First-principles data

We ran DFT (r2SCAN) on Y₁₅HfO₂₄ (C2) and found that its net moment is 0.03 μB/atom. When TaS₂ (P6₃/mmc) is calculated with r²SCAN+rVV10, the net moment is 0.24 μB/atom. When CrTiWO₆ (P4₂nm) is calculated with r²SCAN+U, the net moment is 0.44 μB/atom. We ran DFT (r2SCAN) on CaYO₂(O₂) (Cm) and found that its net moment is 0.00 μB/atom.